{"formula": "bare W(110)", "case": "reaction [C5H14NSi]* + AlMe2(OiPr) → Me* + [C5H14NSi]AlMe(OiPr)* (AlMe2(OiPr) = isopropoxodimethylaluminium) at a full inhibitor layer of (dimethylamino)trimethylsilane (bound by SiMe3(NMe2) → SiC5H14N* + ½ H2; 2.0 per nm²), 1.48 nm² cell, gas at 10 Pa", "xc": "transition-state theory on optB88-vdW//r²SCAN+rVV10", "remark": "not checked against measurements; no saddle was found; other bonds change too; the product can fall back, so it assumes a further step that takes 1 s; the products lie above the transition state; with estimated vibrations", "log10 of the net rate per site in s⁻¹ at 150 °C, for this reaction in the absence of competing ones": -11.3, "log10 of the net rate per site in s⁻¹ at 250 °C, for this reaction in the absence of competing ones": -12.2, "log10 of the net rate per site in s⁻¹ at 350 °C, for this reaction in the absence of competing ones": -12.7}
{"formula": "dissociative electron attachment to gas-phase YI3 yielding I⁻ and YI2", "xc": "r²SCAN-D4//ωB97X-D3(BJ)", "remark": "not checked against measurements", "thermochemical threshold at 0 K [eV]": 0.93}
{"formula": "WC-type tantalum nitride", "case": "tantalum vacancy defect neighboring a silicon dopant on a tantalum site, in the lowest form on its migration path", "xc": "r2SCAN meta-GGA", "remark": "not checked against measurements", "lowest eigenvalue of the elastic dipole tensor (positive for lattice expansion) [eV]": -13.1, "intermediate eigenvalue of the elastic dipole tensor (positive for lattice expansion) [eV]": -8.9, "highest principal component of the elastic dipole tensor, P_max (positive for expansion of the host) [eV]": -8.9}
{"formula": "bare (100) face of TiN", "case": "reaction [C6H6N]* + Ru(PhEt)(Et-chd) → [C6H6N]Ru(PhEt)* + Et-chd (Ru(PhEt)(Et-chd) = (1-ethyl-1,4-cyclohexadiene)(ethylbenzene)ruthenium) at a full inhibitor layer of aniline (bound by aniline → C6H6N* + ½ H2; 4.5 per nm²), less one molecule per cell,, 1.78 nm² cell", "xc": "r²SCAN+rVV10", "remark": "not checked against measurements; from a constrained structure, not a true saddle; its electronic state is in doubt", "activation barrier relative to the adsorbed state [eV]": 2.35}
{"formula": "amorphous Al2O3 surface bearing 7.2 OH groups per nm²", "case": "reaction [C2H3O2]* + MoF6 → F* + [C2H3O2]MoF5* at a full inhibitor layer of acetic acid (bound by AcOH + OH* → C2H3O2* + H2O; 5.4 per nm²), less one molecule per cell,, 1.11 nm² cell", "xc": "HSE06-D3(BJ)//r²SCAN+rVV10", "remark": "not checked against measurements; from a constrained structure, not a true saddle; one patch of a glass that a learned potential made; the reference layer relaxed to a lower form; the slab has a lower form", "TS energy relative to separated reactants [eV]": 0.25, "activation barrier relative to the adsorbed state [eV]": 0.78}
{"formula": "bare Ru(0001) surface", "case": "reaction AlMe3 → C3H8Al* + H* (by C-H scission; AlMe3 = trimethylaluminium) at a full inhibitor layer of bis(dimethylamino)dimethylsilane (bound by SiMe2(NMe2)2 → SiC6H17N2* + ½ H2; 1.9 per nm²), 1.57 nm² cell", "xc": "optB88-vdW//r²SCAN+rVV10", "remark": "not checked against measurements; other bonds change too; the inhibitors move aside, over an unknown barrier", "reaction energy before product desorption, relative to the separated reactants [eV]": -0.97}
{"formula": "incoming Cl atom adsorbed on Ir(111) with 9.7 O per nm² already on the surface", "case": "1.03 nm² cell", "xc": "rev-vdW-DF2", "remark": "this method missed its lab check on clean surfaces; the layer rearranges into a higher form than its reference, and a lower one may exist; the search may have missed a lower arrangement of the layer", "adsorption energy (negative values indicate binding) [eV]": -2.44, "change in adsorption energy relative to the clean surface (positive = weaker binding) [eV]": 0.78}
{"formula": "gaseous Mo(NCMe)2", "case": "name: bis(acetonitrile)molybdenum", "xc": "ωB97M-V//ωB97X-D3(BJ)", "remark": "spin-contaminated", "contribution of carbon 2p atomic orbitals to the molecular orbital holding the excess electron in the relaxed anion [%]": 40, "contribution of nitrogen 2p atomic orbitals to the molecular orbital holding the excess electron in the relaxed anion [%]": 23, "contribution of carbon 2s atomic orbitals to the molecular orbital holding the excess electron in the relaxed anion [%]": 13, "contribution of molybdenum 4d atomic orbitals to the molecular orbital holding the excess electron in the relaxed anion [%]": 9, "contribution of hydrogen 1s atomic orbitals to the molecular orbital holding the excess electron in the relaxed anion [%]": 5, "excess-electron MO fraction outside the free atoms' occupied AO shells (optimized anion) [%]": 8}
{"formula": "process e⁻ + Pt(OAc) → Pt⁻ + OAc (DEA, gas phase)", "xc": "ωB97M-V//ωB97X-D3(BJ)", "remark": "not checked against measurements; unsure, as CCSD(T) disagrees", "thermochemical threshold at 0 K [eV]": 1.33}
{"formula": "α-quartz silica", "case": "boron dopant on a silicon site neighboring a boron dopant on a silicon site, charge -1, C1 symmetry, local vibrational mode: the 3rd highest of 3, shared by the defect's B and B, in a phonon gap", "xc": "PBEsol at r²SCAN's lattice", "remark": "its lab check passed, but had no case like this; may lie within the host's longitudinal optical band", "ν_harm [cm⁻¹]": 829}
{"formula": "monoclinic hafnium oxide", "sg": "P21/c, #14", "case": "tantalum dopant on a hafnium site, in its lowest form at each charge", "xc": "r2SCAN meta-GGA", "remark": "not checked against measurements", "V_rel (q = -1, EF = VBM) [Å^3]": 2.2, "defect relaxation volume in charge state -1 at EF = E_CBM [Å^3]": 1.4}
{"formula": "surface reaction BCl(ads) → B(ads) + Cl(ads) on Mo(110)", "xc": "harmonic transition-state theory on RPBE//rev-vdW-DF2", "log10 k_fwd (s⁻¹) at 200 °C": 5.3, "log10 k_fwd (s⁻¹) at 300 °C": 6.5, "log10 k_fwd (s⁻¹) at 400 °C": 7.3, "log10 of the reverse reaction rate per site in s⁻¹ at unit coverages and 300 °C": 3.6}
{"formula": "a-InGaZnO4 obtained at a quenching rate of 3 K ps⁻¹", "case": "O atom (bonded to 1 In and 4 Zn; 2.69 Å from the defect) at an O vacancy (charge +2; the missing O was bonded to 1 In, 1 Ga and 1 Zn; nearest metals Ga at 2.2 Å, In at 2.3 Å, Zn at 2.3 Å, Zn at 2.7 Å and Zn at 3.2 Å)", "xc": "r2SCAN meta-GGA", "remark": "not checked against measurements; a learned potential made the glass; without the cell's charged background, about 0.2 eV higher per unit of positive charge; with the core hole its sign may differ", "initial-state O 1s core-level binding energy shift relative to the O average in the defect-free film [eV]": 0.21, "O 1s BE shift (initial state only, same atom, defective minus pristine) [eV]": -0.02}
{"formula": "hexagonal silicon carbide", "sg": "P63mc, #186", "case": "1/3[-1100](0001) slip, 4H polytype, in the glide set, under 2% tensile biaxial strain in the plane", "xc": "PBEsol on r²SCAN geometries", "remark": "not checked against measurements", "γus (normal relaxation only) [mJ/m²]": 2688, "GSFE at full slip (normal relaxation only) [mJ/m²]": 19.3}
{"formula": "CF2 adsorbed on a free monolayer of MoS2, with one top S in 16 missing", "case": "coverage 0.72 per nm², intact", "xc": "r²SCAN+rVV10", "shortest interfacial C-Mo bond, adsorbate C to substrate Mo [angstrom]": 2.21, "shortest interfacial F-Mo bond, adsorbate F to substrate Mo [angstrom]": 2.20, "largest change in C–F bond distance upon adsorption [angstrom]": 0.129}
{"formula": "rutile TiO2/HfO2 (100) superlattice", "case": "2 and 2 cation planes in turn, stress-free, space group Pc, the ideal rutile cell's axes", "xc": "DFT-LDA", "remark": "not checked against measurements; the cell is polar, so this may be a frozen ferroelectric's response; undoped rutile TiO2 comes out much too soft", "ionic contribution to the polarization based on formal charges [μC/cm2]": 18.6}
{"formula": "gaseous ZrEt⁺", "case": "rearranged, cation of: ethylzirconium", "xc": "ωB97M-V//ωB97X-D3(BJ)", "2S+1 (ground state)": 3}
{"formula": "M-phase (P21/c) Hf0.5Zr0.5O2 (001) film with 6 layers of metal ions and vacuum on both sides", "case": "Hf and Zr in alternate planes, with 1 HCl taken up on each face per 27 Å² cell", "xc": "r²SCAN+rVV10", "remark": "not checked against measurements; sensitive to the arrangement of H", "⟨d_bond⟩ in cation layer 1 from the higher-E_vac face [angstrom]": 2.113, "⟨d_bond⟩ in cation layer 2 from the higher-E_vac face [angstrom]": 2.134, "⟨d_bond⟩ in cation layer 3 from the higher-E_vac face [angstrom]": 2.134, "⟨d_bond⟩ in cation layer 4 from the higher-E_vac face [angstrom]": 2.134, "⟨d_bond⟩ in cation layer 5 from the higher-E_vac face [angstrom]": 2.133, "⟨d_bond⟩ in cation layer 6 from the higher-E_vac face [angstrom]": 2.112}
{"formula": "CdTe", "sg": "F-43m", "case": "cleavage on the (111) plane, cut between atomic planes 2.84 Å apart, with Cd outermost on one side and Te on the other", "xc": "r2SCAN meta-GGA", "remark": "may depend on the slab's thickness", "largest local moment μ_max in the unrelaxed, widely separated halves [μ_B]": 0.08}
{"formula": "monoclinic gallium oxide", "case": "fluorine dopant on an oxygen site, charge +1, on the O site with 3 Ga at 1.84 to 1.94 Å, atom: O with 4 Ga at 1.90 to 2.06 Å, 2.7 Å from the defect", "xc": "r²SCAN ΔSCF", "remark": "such values missed their lab check", "O 1s XPS chemical shift vs. the equivalent site in the defect-free crystal [eV]": 0.65, "O 1s core-level binding energy shift relative to the average over O sites in the perfect crystal [eV]": 0.75, "initial-state component of the oxygen 1s XPS chemical shift, referenced to the same crystallographic site in the defect-free host [eV]": 0.67, "screening contribution to the O 1s binding-energy shift with respect to the corresponding site in the pristine crystal [eV]": -0.02}
{"formula": "silicon nitride", "case": "silicon recoil atom, β-Si3N4 structure, bonded to 4 N, 182-atom cell at 0 K, kicked along [-0.23 -0.31 0.54 1], 41° from pointing at a bonded neighbour, on a line that passes 0.8 Å from the N atom 3.8 Å ahead, one trajectory after a recoil of 56.3 eV", "xc": "PBEsol on r²SCAN geometries", "remark": "not checked against measurements; run without spin, though a magnetic state lies lower", "stored energy of the relaxed damage [eV]": 13.84}
{"formula": "an isolated pair of neutral C and Ag atoms", "case": "lowest electronic state found, head-on collision, by centre-of-mass energy", "xc": "scalar-relativistic Hartree-Fock", "remark": "not checked against measurements", "distance of closest approach at 1 eV [angstrom]": 1.655, "distance of closest approach at 3 eV [angstrom]": 1.537, "distance of closest approach at 10 eV [angstrom]": 1.298, "distance of closest approach at 30 eV [angstrom]": 1.057, "distance of closest approach at 100 eV [angstrom]": 0.815, "distance of closest approach at 300 eV [angstrom]": 0.621}
{"formula": "O vacancy with 2 added H atoms near the amorphous Al2O3/amorphous InGaZnO4 interface", "case": "0.7 Å into the amorphous InGaZnO4 from interface 2", "xc": "HSE06 hybrid DFT", "remark": "one site in one model", "net spin magnetic moment in charge state +1 [μ_B]": 1, "largest Hirshfeld-projected spin on any one atom, an H atom, charge state +1 [μ_B]": 0.16}
{"formula": "amorphous In-Ga-Zn-O (In:Ga:Zn = 2:1:2)", "case": "In atom (bonded to 5 O; 3.69 Å from the defect) at interstitial H (charge +1; as a hydroxyl; nearest metals Ga at 2.3 Å, Ga at 2.5 Å, Zn at 2.7 Å, Ga at 3.3 Å and In at 3.3 Å)", "xc": "LAK on r²SCAN geometries", "remark": "such values missed their lab check, which had only other elements; a learned potential made the glass; includes a lasting rearrangement of the glass; the sign means little, as η is near 1", "quadrupole coupling constant C_Q of ¹¹⁵In [MHz]": -230}
{"formula": "InMe3 adsorbed on Si(100)-(2×1), with one F on each dimer atom", "case": "coverage 0.85 per nm², intact", "xc": "HSE06-D3//r²SCAN+rVV10", "remark": "not checked against measurements; at best metastable, as a reacted form is lower in r2SCAN+rVV10", "E_ads (negative for stable adsorption) [eV]": -0.47}
{"formula": "gas-phase dissociation TiCpF → TiF + Cp", "xc": "ωB97M-V//ωB97X-D3(BJ)", "remark": "not checked against measurements", "dissociation energy at 0 K [eV]": 4.39}
{"formula": "tetragonal TiAlN2", "sg": "I41/amd, #141", "case": "zinc dopant on a nitrogen site, an ordered alloy", "xc": "r2SCAN meta-GGA", "net Bader charge of zinc [e]": -1.69, "local magnetic moment on Zn [μ_B]": 0.0, "relaxation volume [Å^3]": 13.7, "closest Zn-Ti contact [angstrom]": 2.22, "closest Zn-Al contact [angstrom]": 2.24}
{"formula": "gas-phase dissociative ionization e⁻ + SnMe3(dmp) → SnMe3 + dmp⁺ (rearranged) + 2 e⁻", "case": "dmp: 3-dimethylaminopropyl", "xc": "ωB97M-V//ωB97X-D3(BJ)", "remark": "not checked against measurements", "thermochemical threshold at 0 K [eV]": 7.89}
{"formula": "gas-phase dissociative ionization e⁻ + SiMe(NCO) → Si(NCO)⁺ + CH3 + 2 e⁻", "xc": "CCSD(T)//ωB97X-D3(BJ)", "remark": "not checked against measurements", "thermochemical threshold at 0 K [eV]": 10.02}
{"formula": "amorphous In-Ga-Zn-O (In:Ga:Zn = 1:1:2)", "case": "Zn atom (bonded to 3 O and 1 H; to 4 O without the defect; 1.82 Å from the defect) at an O vacancy holding one H (charge +1; as H on metal; the missing O was bonded to 1 In, 1 Ga and 2 Zn; nearest metals In at 2.0 Å, Zn at 2.3 Å, Zn at 2.4 Å, Ga at 2.7 Å and Zn at 3.5 Å)", "xc": "HSE06 on r²SCAN geometries", "remark": "such values missed their lab check; a learned potential made the glass; includes a lasting rearrangement of the glass", "⁶⁷Zn quadrupole coupling constant (C_Q) [MHz]": -31.1}
{"formula": "gaseous SbH", "case": "name: antimony monohydride", "xc": "binary-encounter-Bethe (BEB) theory on Hartree-Fock orbitals with an ωB97M-V threshold", "remark": "not checked against measurements", "total electron-impact ionization cross section at 10 eV [Å²]": 0.497, "total electron-impact ionization cross section at 12 eV [Å²]": 1.30, "total electron-impact ionization cross section at 15 eV [Å²]": 2.53, "total electron-impact ionization cross section at 20 eV [Å²]": 3.95, "total electron-impact ionization cross section at 30 eV [Å²]": 5.41, "total electron-impact ionization cross section at 50 eV [Å²]": 5.89}
{"formula": "gas-phase electron–GaF2I collision process yielding the GaF2⁺ fragment ion, a neutral I atom and 2 free electrons", "xc": "B2GP-PLYP-D3(BJ)//ωB97X-D3(BJ)", "remark": "not checked against measurements", "thermochemical threshold at 0 K [eV]": 12.20}